Calculated properties

formula	space group	system	measured	theory	refractive index at 589 nm with excitons
chalcopyrite BeN2Si	-	-1% biaxial strain in the (110) plane	-	HSE06+BSE	2.172
LaO2Rb	P63/mmc, #194	on the lattice of KLaO2	-	HSE06+BSE	1.975
rock-salt GaN	Fm-3m	-1% uniaxial strain along [001]	unstrained GaN (wurtzite, P63mc): refractive index = 2.35 (at 1000 nm)	HSE06+BSE	2.818
RbAlSe2	I4/mcm	-	-	G0W0+BSE	2.264
GaN5Y4	Imm2, #44	-	-	HSE06+BSE	2.649
HfO2	P42/nmc	-1.2% biaxial strain in the (001) plane	unstrained HfO2 (phase not stated): refractive index = 1.95 (infrared)	HSE06+BSE	2.246
GaAlP2	R3m	at 4.5 GPa	-	HSE06+BSE	3.305
SZn	Pmmn, #59	-	SZn (phase not stated): refractive index = 2.37 (single value)	HSE06+BSE	2.517